Relaxed structures from a DFT study of cleavage through a sheet of interstitial H in the (111) plane of Ge (Fd-3m); 7.16 H per nm² or 1 per primitive cell of the plane, neutral cell, cut between atomic planes 2.46 Å apart

They can include metastable forms, forms that only their symmetry keeps from distorting, and reference structures, such as a clean host or a free molecule. Many lattices were held, and may come from another functional. Learned potentials proposed many of the starting structures, and made any amorphous part.

A periodic cell of the crystal with a sheet of the guest (10 Ge and 1 H atoms, net moment 0.7 μB), relaxed in r2SCAN with its height free:
11
Lattice="4.017 0 0 2.0085 3.4789 0 -2.0085 -1.1596 16.4902" pbc="T T T"
Ge 2.009 1.16 1.252
Ge 4.017 2.319 2.043
Ge 4.017 2.319 4.531
Ge 0 0 5.367
Ge 0 0 7.827
Ge 2.009 1.16 8.657
Ge 2.009 1.16 11.119
Ge 4.017 2.319 11.955
Ge 4.017 2.319 14.423
Ge 0 0 15.282
H 2.009 1.16 16.073
